Crystal  Method  Result
cubic Mo3Ga(100)/rhombohedral AlF3(01-12) stack  r2SCAN+rVV10  shortest nearest-neighbor distance across the interface 2.26 angstrom; interface dipole (ID) 0.0546 eV
cubic Ag(111)/trigonal CaI2(0001) stack  r2SCAN+rVV10  shortest nearest-neighbor distance across the interface 3.23 angstrom; interface dipole (ID) 0.862 eV
C2/m NbTe2(10-1) on I-42d AgAlTe2(110)  r2SCAN+rVV10  shortest nearest-neighbor distance across the interface 3.56 angstrom; interface dipole (ID) 0.252 eV
hexagonal Ti(10-10)/cubic MgO(100) stack  r2SCAN+rVV10  shortest nearest-neighbor distance across the interface 2.09 angstrom; interface dipole (ID) 2.05 eV
Fm-3m HfC(100) on Fd-3m C(100)  r2SCAN+rVV10  shortest nearest-neighbor distance across the interface 1.57 angstrom; interface dipole (ID) -1.58 eV
hexagonal NbAu2(11-20)/tetragonal Cu2CdGeSe4(001) stack  r2SCAN+rVV10  shortest nearest-neighbor distance across the interface 2.50 angstrom; interface dipole (ID) 0.236 eV
hexagonal Be(10-10)/monoclinic LaVO4(001) stack  r2SCAN+rVV10  shortest nearest-neighbor distance across the interface 1.56 angstrom; interface dipole (ID) 0.591 eV
tetragonal TiAl(101)/orthorhombic Si2N2O(010) stack, coincidence cell 2  r2SCAN+rVV10  shortest nearest-neighbor distance across the interface 1.93 angstrom; interface dipole (ID) -0.155 eV
orthorhombic PtSi(011)/rhombohedral GeTe(11-20) stack  r2SCAN+rVV10  shortest nearest-neighbor distance across the interface 2.46 angstrom; interface dipole (ID) 0.533 eV
cubic Ag(110)/monoclinic As2Se3(010) stack  r2SCAN+rVV10  shortest nearest-neighbor distance across the interface 2.61 angstrom; interface dipole (ID) -0.320 eV
Cmcm ZrSi2(021) on C2/c Y2SiO5(11-1)  r2SCAN+rVV10  shortest nearest-neighbor distance across the interface 1.72 angstrom; interface dipole (ID) 2.38 eV
Fm-3m Pt(111) on P-3m1 Ge2Sb2Te5(0001)  r2SCAN+rVV10  shortest nearest-neighbor distance across the interface 2.54 angstrom; interface dipole (ID) 1.33 eV
orthorhombic NiGe(101)/InSe(0001) [P-6m2] stack  r2SCAN+rVV10  shortest nearest-neighbor distance across the interface 2.38 angstrom; interface dipole (ID) 0.179 eV
cubic Ca(100)/orthorhombic Bi2TeO5(100) stack  r2SCAN+rVV10  shortest nearest-neighbor distance across the interface 2.10 angstrom; interface dipole (ID) -1.14 eV
cubic TiW(100) [bcc (100)]/trigonal Te(10-10) stack  r2SCAN+rVV10  shortest nearest-neighbor distance across the interface 2.72 angstrom; interface dipole (ID) -0.689 eV
Fm-3m Ag(110) on Pnma Ca3AsN(100)  r2SCAN+rVV10  shortest nearest-neighbor distance across the interface 2.16 angstrom; interface dipole (ID) 2.45 eV
hexagonal AuSn(10-11)/hexagonal CdS(10-10) stack  r2SCAN+rVV10  shortest nearest-neighbor distance across the interface 2.42 angstrom; interface dipole (ID) -0.617 eV
hexagonal K3As(0001)/trigonal GaPO4(10-10) stack, coincidence cell 2  r2SCAN+rVV10  shortest nearest-neighbor distance across the interface 2.32 angstrom
cubic LuPd(100)/tetragonal BaTe2(112) stack  r2SCAN+rVV10  shortest nearest-neighbor distance across the interface 3.01 angstrom; interface dipole (ID) 0.225 eV
cubic DyH2(111)/cubic Si(110) stack  r2SCAN+rVV10  shortest nearest-neighbor distance across the interface 2.72 angstrom; interface dipole (ID) -2.24 eV
cubic TmTl(100)/cubic MgS(100) stack  r2SCAN+rVV10  shortest nearest-neighbor distance across the interface 2.64 angstrom; interface dipole (ID) 0.801 eV
cubic Al(111)/tetragonal ThSiO4(100) stack  r2SCAN+rVV10  shortest nearest-neighbor distance across the interface 1.87 angstrom; interface dipole (ID) 0.676 eV
cubic BAs(110)/cubic Si(111) stack  r2SCAN+rVV10  shortest nearest-neighbor distance across the interface 2.05 angstrom
hexagonal Re(10-10)/trigonal Er2O2Se(01-11) stack, coincidence cell 3  r2SCAN+rVV10  shortest nearest-neighbor distance across the interface 2.06 angstrom; interface dipole (ID) 1.21 eV